| formula | space group | case | method | ionization potential [eV] |
|---|---|---|---|---|
| Zn6S5Te(100) slab | C2, monoclinic | 5.8 Å slab | DFT-PBEsol | 5.56 |